Simulation summary

| crystal | symmetry | method | remark | theoretical SOC-corrected band gap [eV] | experiment |
|---|---|---|---|---|---|
| Ti2TaC3 | Pnma | DFT-r2SCAN | - | 0.00 | - |
| Rb2Te2Se3 | C2/m | DFT-HSE06 | - | 0.00 | - |
| Hf2PdPt3 | P4mm, No. 99 | DFT-r2SCAN | - | 0.00 | - |
| PrNi2Sb2 | I4/mmm, No. 139 | DFT-r2SCAN | 4f levels left out | 0.00 | - |
| ThPa4O10 | R-3m | DFT-r2SCAN | - | 0.00 | - |
| CaRuIrSi2 | I-4m2, No. 119 | DFT-r2SCAN | - | 0.00 | - |
| Pd9Bi2Te | P4/mmm, No. 123 | DFT-r2SCAN | - | 0.00 | - |
| Hf4ZnGe | P4/mcc, No. 124 | DFT-r2SCAN | - | 0.00 | - |
| Sc6NiIr5 | Cmmm | DFT-r2SCAN | - | 0.00 | - |
| TaP4 | C2/c, No. 15 | DFT-HSE06 | - | 0.00 | - |
| Y2Rh5Ga2Sb | P4/mbm, No. 127 | DFT-r2SCAN | - | 0.00 | - |
| SrPt2Sb2 | C2/m, No. 12 | DFT-HSE06 | - | 0.00 | SrPt2Sb2 (phase not stated): band gap 0 eV (a metal, no gap) |
| LaPtGa | P63/mmc | DFT-r2SCAN | - | 0.00 | - |
| K3YbAt6 | C2, No. 5 | r2SCAN+rVV10 | - | 0.00 | - |
| CsCoOsP2 | I-4m2, No. 119 | DFT-HSE06 | - | 0.00 | - |
| MgIr4 | I4/m, No. 87 | DFT-r2SCAN | - | 0.00 | - |
| Ca3Au4Zn4 | Immm | DFT-r2SCAN | - | 0.00 | - |
| VIrB3 | Cmcm, No. 63 | DFT-r2SCAN | - | 0.00 | - |
| LiMgPtSb | F-43m, No. 216 | DFT-HSE06 | - | 0.00 | - |
| HfMn3P2 | C2/m, No. 12 | DFT-r2SCAN | - | 0.00 | - |
| Zn2SnSb2 | I4cm, No. 108 | DFT-HSE06 | - | 0.00 | - |
| Sr2Pd3AuSi4 | P-4m2, No. 115 | DFT-r2SCAN | - | 0.00 | - |
| Ta4Nb5Mo | P4/mmm, No. 123 | DFT-r2SCAN | - | 0.00 | - |
| Na3GaSn3S8 | R-3m, No. 166 | DFT-HSE06 | - | 0.00 | - |
| Sc4ZnC2Sb | P-6m2 | DFT-r2SCAN | - | 0.00 | - |
| Nb12PtAl3 | Pmmm | DFT-r2SCAN | - | 0.00 | - |
| TaNi6In | P4/mmm | DFT-r2SCAN | - | 0.00 | - |
| Ag3Au4Ge | I4/mmm | DFT-r2SCAN | - | 0.00 | - |
| CuIrTeO6 | C2/c, No. 15 | r2SCAN+U | - | 0.00 | - |
| Li4MnSnW2O12 | P1, No. 1 | DFT-HSE06 | - | 2.80 | - |
| ScHf2P | Cmcm, No. 63 | DFT-r2SCAN | - | 0.00 | - |
| WPt2 | Cmcm, No. 63 | DFT-r2SCAN | - | 0.00 | - |